Task: estimate the r²SCAN+rVV10 result for Rh2SbTe (space group P-6m2).
Answer: net magnetic moment 0.00 μB per atom